[DFT-r2SCAN] Na2ZnTe2 (Ibam): magnetic moment = 0.00 μB/atom